Calculated properties

Crystal & Symmetry & Method & Density [g/cm³] & Energy above competing phases [meV/atom] & Cohesive energy [eV/atom] & States at Fermi level [per eV per atom] \\
\hline
Hf3Al2N5 & P3m1, No. 156 & DFT (r2SCAN) & 9.79 & 21 & 6.80 & 0.07 \\